Calculated properties

formula & method & remark & excess energy of Th on a substitutional site over the most favorable Th configuration there [eV] & energy of the Th–vacancy complex on Ir sites above the most stable Th configuration there [eV] \\
\hline
Th in fcc Ir: grain-boundary diffusion, Σ9 (221)[1$\bar{1}$0] symmetric tilt & r²SCAN & this method missed its lab check & 1.10 & 0.00 \\